## Sr$_3$La$_5$Mn$_4$Ta$_4$O$_{24}$ [P1]
r2SCAN meta-GGA results
mass per unit volume: 7.17 g/cm^3
energy relative to competing phases: 28 meV atom⁻¹
cohesive energy: 6.62 eV/atom